DFT results

At the PET-OMAD-S (machine-learned potential) level, Tl2ZnI3Cl in P21 (remark: doubtful: the cell and its end members may not have kept one structure) shows an E_mix (ref. Tl2ZnI4 and Tl2ZnCl4, both P21) of 3.562 meV/atom.